r²SCAN run on RuPt2Al4 (space group R-3m, rhombohedral), -1% [0001] uniaxial strain finished: strain averaged over the two transverse directions = 0.262 %
r2SCAN+rVV10 run on Hf4GeSi (space group I422) finished: DOS within ~0.2 eV of EF = 0.363 states/eV per atom
GGA-PBEsol run on MnNi4 (space group Immm, orthorhombic) finished: magnetization M = 0.96 μB/atom; vs experimental value: Ni0.8Mn0.2 (alloy): saturation moment per atom = 0.43 μB (96 K, at elevated temperature, not extrapolated to 0 K, magnetization)
rev-vdW-DF2 run on ordered W0.5Mo0.5S2 (space group P-6m2, hexagonal), -2% [11-20] uniaxial strain finished: average volume per atom = 17.8 Å3/atom
LDA run on MgZn4S4Te (space group P1) finished: conduction-band effective mass = 0.15 m₀
MACE-MPA-0+D3(BJ) (machine-learned potential) run on C4BiSbO6 (space group Cm, monoclinic) finished: average volume per atom = 14.5 Å3/atom
vdW-DF-C09 run on WIn2SbO8 (space group Cmmm, orthorhombic) finished: calculated band-gap energy = 0.00 eV
SCAN run on AgCu3In2 (space group P3m1, trigonal) finished: E_f = 0.20 eV per atom
BLYP run on SrCaBr2 (space group R-3m), +1.5% uniaxial strain along [1-100] finished: lowest optical phonon frequency at Γ (imaginary shown as negative) = 11.44 1/cm
r²SCAN run on In2MnZnF6 (space group Fm-3m, cubic), under biaxial strain of -2% in the (110) plane finished: magnetization M = 0.50 μB/atom
GGA-PBEsol run on AuNiTe2 (space group R-3m, rhombohedral) finished: average volume per atom = 20.5 Å3/atom
HISS+SOC run on La6AsP3Se2 (space group C2, monoclinic), under biaxial strain of +0.8% in the (100) plane finished: DOS within ~0.4 eV of EF = 0.268 states/eV per atom, strain energy Es = 1.465 meV atom⁻¹, mean in-plane stress σ∥ (positive = tensile) = 1.045 GPa
EAM (force field) run on Zr2Al (space group I4/mcm, tetragonal), +1.5% [100] uniaxial strain finished: average volume per atom = 21.4 Å3/atom
GGA-PBEsol run on TeO3 (space group R-3c, rhombohedral), +3% [0001] uniaxial strain (remark: doubtful) finished: static εr = 15.2
GGA-PBEsol run on Sc3Zr (space group I4/mmm, tetragonal) finished: DOS within ~0.4 eV of EF = 1.457 states/eV per atom
HSE12s run on Cd2Hg3S3Se2 (space group Imm2, orthorhombic) finished: conduction-band effective mass = 0.08 m₀